Computed values

With RPA, on RPBE's structures, we obtain for the (101) surface of PdCd [P4/mmm] (sites: 1) an adsorption energy of H in the RPA of -0.22 eV.
With RPA, on RPBE's structures, we obtain for the (311) facet of orthorhombic NiCuZn intermetallic [#65] (sites: 1) an adsorption energy of H in the RPA of -0.55 eV.